Crystal; Space group; System; Method; Remark; Result
ZrNi2Si2; I4/mmm; -; optB86b-vdW; -; mean density of states in a window of roughly ±0.4 eV centred on EF 0.602 states/eV per atom
LiCeCu2P2; P-3m1; (11-20) surface, 7.9 Å film; LDA; doubtful: it includes the strain energy of another functional's geometry; surface energy γ 1.38 J m⁻²
tetragonal Ca₂AgCu₄As₃; P4̄m2; -; r2SCAN; -; V/N 17.7 A^3/atom
monoclinic In₃Al₂NP₄; Cm; neutral vacancy on the indium sublattice (next to 4 P), calculated in a cell of 30 atoms; r2SCAN; -; "net spin magnetic moment per cell 1 μB; largest local spin magnetic moment μ_spin 0.307 μB"
hexagonal Mg₆AuBi₂ (101̄0) surface; P6̄2m; d_slab = 19.8 Å; r2SCAN+SOC; -; workfunction 3.70 eV
tetragonal LaNbPO (100) surface; P4/nmm; d_slab = 8.0 Å; r2SCAN; -; surface energy γ 1.48 J m⁻²
tetragonal FeCuAl (100) surface; P4/nmm; d_slab = 4.4 Å; r2SCAN; -; surface energy γ 2.07 J m⁻²
tetragonal V₂MoPd; P4/nmm; -; r2SCAN; -; "lattice parameter a 3.059 Å; unit-cell edge length c 12.19 Å; ρ 8.858 g/cm3; average nearest-neighbor distance ⟨dNN⟩ 2.608 Å; mean nearest-neighbour (NN) distance of vanadium for a coordination number of 14 2.812 Å"
RuPtP; F-43m; (110) surface, 11.8 Å film; PBEsol; -; surface energy γ 1.98 J m⁻²
rhombohedral Ba₂CaPt₇Al₂; R3̄m; neutral platinum on the aluminum site, calculated in a cell of 48 atoms; r2SCAN; -; "average outward relaxation of the first-neighbor shell around the defect 0.138 Å; largest displacement magnitude among host-lattice atoms 0.185 Å"
HfTaSe3Te; P3m1; neutral Ta-on-Hf antisite, 24-atom cell; LDA; -; mean density of states in a window of roughly ±0.4 eV centred on EF 0.453 states/eV per atom
triclinic BaRh₂F₁₂; P1̄; ultrathin sheet, N = 2 layers; rVV10; -; net spin moment 0.27 μ_B/atom
hexagonal Sc₄InBiN₂ (112̄0) surface; P6̄m2; d_slab = 6.6 Å; r2SCAN; -; mean density of states in a window of roughly ±0.2 eV centred on EF 0.716 states/eV per atom
tetragonal Ti₂TaNi₂Al₅ (100) surface; P4/mbm; d_slab = 4.3 Å; PET-OMat-S (machine-learned potential); -; surface energy γ 1.69 J m⁻²
tetragonal Sr₂Cu (101) surface; I4/mcm; d_slab = 7.7 Å; r2SCAN; -; "average nearest-neighbor distance ⟨dNN⟩ 2.910 Å; film thickness t from the outermost nuclear positions 6.067 Å; shortest interatomic contact 2.572 Å"
tetragonal V₂MoO₆ (100) surface; P4₂/mnm; d_slab = 9.3 Å; HSE06; doubtful; calculated E_gap 0.66 eV
rhombohedral HgZn₄SeTe₄ (112̄0) surface; R3m; d_slab = 4.3 Å; r2SCAN+SOC; doubtful: it includes the strain energy of another functional's geometry; surface energy γ 0.20 J m⁻²
hexagonal CaPtGa (112̄0) surface; P6̄m2; d_slab = 10.7 Å; r2SCAN+SOC; -; workfunction 3.65 eV
Ru9Zn7Sb8; Fm-3m; Ge substituting for Sb (4-fold site), 1 in 8; HISS; -; mean density of states in a window of roughly ±0.4 eV centred on EF 0.445 states/eV per atom
tetragonal Ti₄Fe₃Pd; P4/mmm; neutral vacancy on the iron sublattice (site 3 of 3), calculated in a cell of 32 atoms; r2SCAN; doubtful; "mean density of states in a window of roughly ±0.4 eV centred on EF 0.726 states/eV per atom; spin polarization near the Fermi level -11.08 %; net spin magnetic moment per cell 3.261 μB; largest local spin magnetic moment μ_spin 2.071 μB"
PbTe3; P4/nmm; -; LAK; -; mean density of states in a window of roughly ±0.4 eV centred on EF 0.455 states/eV per atom
rhombohedral Sr₂RuRhO₆; R3̄; neutral hydrogen at an interstitial site, calculated in a cell of 30 atoms; PBEsol; doubtful: the moment doesn't fit the electron count, so bands are partly filled on this k-mesh; "mean density of states in a window of roughly ±0.4 eV centred on EF 0.419 states/eV per atom; spin polarization near the Fermi level -14.09 %; net spin magnetic moment per cell 7.231 μB; largest local spin magnetic moment μ_spin 1.312 μB"
monoclinic WNiRu₃; Cm; -; r2SCAN; -; "mean nearest-neighbour (NN) distance of nickel for a coordination number of 12 2.667 Å; mean nearest-neighbour (NN) distance of ruthenium for a coordination number of 12 2.673 Å"
TiNi2Al; Fm-3m; (110) surface, 4.1 Å film; PBEsol; -; workfunction 4.36 eV
wolframite-type nickel molybdate; P2/c; substitutional iridium on the molybdenum site, 1 of 4 replaced; r2SCAN; not the ground state; "net spin magnetic moment per cell 7 μB; largest local spin magnetic moment μ_spin 1.589 μB"
monoclinic Cd₂HgSeTe₂; Cm; -; HSE06; -; calculated Eg (direct) 0.827 eV
hexagonal Ti₄Co₃; P6₃/m; -; SevenNet-0 (machine-learned potential); -; V/N 13.8 A^3/atom
Au2Cu; I4/mmm; (001) surface, 17.2 Å film; r2SCAN; -; "average nearest-neighbor distance ⟨dNN⟩ 2.679 Å; film thickness t from the outermost nuclear positions 15.12 Å; shortest interatomic contact 2.662 Å"
tetragonal Ba₄BiSe₂; I4₁/amd; substitutional zirconium on the barium site, 1 of 16 replaced; PET-OMAD-S (machine-learned potential); -; energy of substitution 3.11 eV
Hf8C3N4; C2/m; -; r2SCAN; -; "lattice parameter a 9.124 Å; b 9.150 Å; unit-cell edge length c 6.460 Å"
D88 pentatitanium trisilicide; -; substitutional iron on the titanium site (15-fold site), 1 of 20 replaced; PBEsol; -; "lattice parameter a 7.389 Å; unit-cell edge length c 5.057 Å; mean dopant-site bond length (CN = 15) 2.932 Å; change in average atomic volume -1.177 %"
NbS2F2; P-1; sheet, 2 layers; HISS; -; calculated E_gap 3.30 eV